First-principles data

PBEsol run on HfTiO₄ (I-4m2, No. 119), under biaxial strain of +2.4% in the (001) plane finished: volume = 12.8 Å³ per atom